B3LYP predicts that the point defect Al_Cd in CdZnNbVO7 [P1, triclinic] (substituted fraction x = 1/4) (remark: doubtful) has a calculated max. energy gap near E_F of 2.546 eV.

r²SCAN predicts that the point defect O_i^× in Al2Pd3 [I4/mmm, tetragonal] (25-site supercell) has an electronic DOS in a window of about ±0.4 eV centered on the Fermi energy of 0.310 states/eV per atom.

PET-MAD-S 1.6+D3(BJ) (machine-learned potential) gives a nanosheet of ordered InSe0.5S0.5 [P3m1, trigonal] (thickness of 2 layers) a cleaving energy of 0.31 J/m^2.

GGA-PBE predicts that the point defect Li_Cu in MoIrCuAl6 [Cm, monoclinic] (substituted fraction x = 1/4) (remark: doubtful: it includes the strain energy of another functional's geometry) has a substitution energy of 1.18 eV.